First-principles data

wurtzite gallium nitride [P6_3mc, hexagonal], iridium at the gallium position (Ir_Ga), net spin 2 μB at charge 0 and 3 μB at charge -1; r²SCAN (remark: such values missed their lab check); E_rel (q = 0, from the q = -1 geometry): 0.61 eV; electron–phonon coupling strength (Huang–Rhys factor) in charge state 0, from the geometry of charge state -1: 24; energy of the effective phonon mode at charge 0, 1D configuration coordinate for the 0/-1 transition: 21 meV; E_rel (q = -1, from the q = 0 geometry): 0.62 eV; electron–phonon coupling strength (Huang–Rhys factor) in charge state -1, from the geometry of charge state 0: 24; energy of the effective phonon mode at charge -1, 1D configuration coordinate for the 0/-1 transition: 21 meV
monoclinic HfO2 [P21/c], vanadium (V, which isn't a vacancy) on Hf's site, net spin 0 μB at charge +1 and 1 μB at charge 0; HISS (remark: such values missed their lab check); E_rel (q = +1, from the q = 0 geometry): 1.13 eV; electron–phonon coupling strength (Huang–Rhys factor) in charge state +1, from the geometry of charge state 0: 31; energy of the effective phonon mode at charge +1, 1D configuration coordinate for the +1/0 transition: 31 meV; E_rel (q = 0, from the q = +1 geometry): 1.34 eV; electron–phonon coupling strength (Huang–Rhys factor) in charge state 0, from the geometry of charge state +1: 41; energy of the effective phonon mode at charge 0, 1D configuration coordinate for the +1/0 transition: 28 meV
4H-silicon carbide [P6_3mc, hexagonal], fluorine at the carbon position (F_C), on the hexagonal site of C, net spin 1 μB at charge 0 and 0 μB at charge -1, in a metastable form at charge 0; DD-r2SCAN (remark: such values missed their lab check); E_rel (q = 0, from the q = -1 geometry): 0.56 eV; electron–phonon coupling strength (Huang–Rhys factor) in charge state 0, from the geometry of charge state -1: 9.4; energy of the effective phonon mode at charge 0, 1D configuration coordinate for the 0/-1 transition: 54 meV; E_rel (q = -1, from the q = 0 geometry): 0.43 eV; electron–phonon coupling strength (Huang–Rhys factor) in charge state -1, from the geometry of charge state 0: 6.8; energy of the effective phonon mode at charge -1, 1D configuration coordinate for the 0/-1 transition: 57 meV
alpha-quartz SiO2 [P3221], Mg on Si's site next to interstitial H, net spin 0 μB at charge +1 and 1 μB at charge 0, in a metastable form at charge +1; DD-r2SCAN (remark: it has rearranged away from the named sites; a lower electronic state was found; such values missed their lab check); E_rel (q = +1, from the q = 0 geometry): 3.88 eV; E_rel (q = 0, from the q = +1 geometry): 5.77 eV
bixbyite indium oxide, sulfur at the oxygen position (S_O), net spin 0 μB at charge +4 and 1 μB at charge +3, in a metastable form at charge +4; HSE (remark: the same atoms are lower as another defect; one charge is never the lowest (negative U); from an extrapolated curve; such values missed their lab check); E_rel (q = +4, from the q = +3 geometry): 1.95 eV; E_rel (q = +3, from the q = +4 geometry): 2.94 eV
cubic gallium arsenide, nickel interstitial defect (Ni_i), net spin 1 μB at charge +1 and 0 μB at charge 0, in a metastable form at charge 0; r²SCAN (remark: one charge would lose its carrier to a band; from an extrapolated curve; such values missed their lab check); E_rel (q = +1, from the q = 0 geometry): 0.52 eV
diamond-cubic germanium [Fd-3m, cubic], gold on a lattice site (Au_Ge), net spin 1 μB at charge 0 and 0 μB at charge -1; r²SCAN (remark: the spin is unsure; depends on the cell's size; such values missed their lab check); E_rel (q = 0, from the q = -1 geometry): 0.03 eV; electron–phonon coupling strength (Huang–Rhys factor) in charge state 0, from the geometry of charge state -1: 3.7; energy of the effective phonon mode at charge 0, 1D configuration coordinate for the 0/-1 transition: 9 meV; E_rel (q = -1, from the q = 0 geometry): 0.04 eV; electron–phonon coupling strength (Huang–Rhys factor) in charge state -1, from the geometry of charge state 0: 3.8; energy of the effective phonon mode at charge -1, 1D configuration coordinate for the 0/-1 transition: 11 meV
wurtzite AlN [P63mc], Si on N's site, net spin 1 μB at charge +4 and 2 μB at charge +3; DD-r2SCAN (remark: it has rearranged away from the named sites; one charge is never the lowest (negative U); an unsure charge correction; such values missed their lab check); E_rel (q = +4, from the q = +3 geometry): 1.33 eV; E_rel (q = +3, from the q = +4 geometry): 2.10 eV